DFT results

When ScYB4 in P6/mmm is calculated with PBEsol with the coupling to phonons, the γ is 6.28 mJ/(mol K²).